## Ag$_2$Cu$_5$(101) in I4/mmm, tetragonal, slab thickness = 8.2 Å
HSE12s results
calculated energy gap: 0.00 eV

## Sc4CNO2 in I4/mmm
r2SCAN+rVV10 results
near-Fermi-level density of states (DOS, window half-width ≈ 0.4 eV): 0.187 states/eV per atom

## TiTaMn, thin film exposing the (110) face, thickness ~11 Å, Hf replacing the outermost Mn atoms
OFR2 results
electron work function: 4.17 eV

## double perovskite CaHe$_2$ZrF$_6$
r2SCAN meta-GGA results
formation energy per atom: -3.29 eV per atom

## SrCaAu$_2$Sn$_2$ in P$\bar{3}$m1, trigonal, substitutional Ba on the Sr site, sublattice concentration 1/6
DFT (PBEsol) results
cell length a: 4.784 Å
length of lattice vector c: 7.558 Å
mean dopant–neighbour distance over the 14 closest atoms: 3.610 Å
volume change per atom: 1.236 %

## TaW$_7$As$_8$ in Cm, monoclinic
r2SCAN meta-GGA results
V/N: 16.6 Å3/atom

## Zr$_2$FeSi$_2$(010) in C2/m, monoclinic, slab thickness = 7.7 Å
HSE06 hybrid DFT results
near-Fermi-level density of states (DOS, window half-width ≈ 0.2 eV): 0.394 states/eV per atom
electron spin polarization in an energy window around E$_F$: 2.87 %
largest on-site spin moment: 2.940 μB

## TaW$_3$Mo$_3$N$_7$ in Cm, monoclinic, neutral W-site vacancy (site 1 of 3), cell size N$_{atoms}$ = 42
DFT (PBEsol) results
near-Fermi-level density of states (DOS, window half-width ≈ 0.4 eV): 0.405 states/eV per atom

## Rb$_2$OsF$_6$ in Fm$\bar{3}$m, cubic, neutral Os-site vacancy, 36-site supercell, all Δμ = 0 relative to the elemental phases
r2SCAN+D3(BJ)-ATM results
remark: doubtful: it includes the strain energy of another functional's geometry
defect formation energy: 5.01 eV

## TaRhSi in Pnma, orthorhombic, substitutional vanadium on the Ta site, sublattice concentration 1/8
HSE06 hybrid DFT results
remark: doubtful: the average over energy may be far from the value at the Fermi level itself, and can even change the other way
near-Fermi-level density of states (DOS, window half-width ≈ 0.4 eV): 0.210 states/eV per atom

## ScRu$_4$Sn$_6$(001) in I$\bar{4}$2m, tetragonal, slab thickness = 9.8 Å
HSE06 hybrid DFT results
calculated energy gap: 0.00 eV

## ZrTaAlC in Imm2, orthorhombic
r2SCAN meta-GGA results
V/N: 15.6 Å3/atom

## SrYPt2P2 in P-3m1
HSE06 hybrid DFT results
near-Fermi-level density of states (DOS, window half-width ≈ 0.4 eV): 0.204 states/eV per atom

## NiAs-type titanium monosulfide
r2SCAN meta-GGA results
cell length a: 3.267 Å
length of lattice vector c: 6.417 Å
measured: a = 3.28, c = 6.421 Å (NiAs type)

## HfMo$_2$Ga$_2$, thin film exposing the (100) face, around 10 Å in thickness, indices relative to the ordered structure's axes, outermost Ga exchanged for Al
BEEF-vdW results
electron work function: 4.53 eV

## Ti2MnPt2PdAl2 in P-4m2, neutral Al-on-Ti antisite, 32-atom cell
DFT (PBEsol) results
near-Fermi-level density of states (DOS, window half-width ≈ 0.4 eV): 0.527 states/eV per atom